Simulation summary

reaction GaH$_{2}$(OH)(g) + e⁻ → GaH$_{2}$(g) + OH⁺(g) + 2e⁻
functional: ωB97M-V//ωB97X-D3(BJ)
remark: not checked against measurements
0 K thermochemical threshold energy: 17.53 eV

dissociative electron attachment to gas-phase Si$_{2}$HCl$_{5}$ yielding SiHCl$_{2}$SiCl$_{2}$⁻ + Cl, parent molecule: pentachlorodisilane
functional: ωB97M-V//ωB97X-D3(BJ)
remark: not checked against measurements
0 K thermochemical threshold energy: 1.56 eV

the gas-phase dissociative electron attachment e⁻ + GeCl3(OtBu) → GeCl2(OtBu) + Cl⁻
functional: r²SCAN-D4//ωB97X-D3(BJ)
remark: not checked against measurements
0 K thermochemical threshold energy: 0.18 eV

gas-phase dissociative ionization e⁻ + MoF5(NHtBu) → MoF4(NHtBu) + F⁺ + 2 e⁻
functional: ωB97M-V//ωB97X-D3(BJ)
remark: not checked against measurements
0 K thermochemical threshold energy: 20.50 eV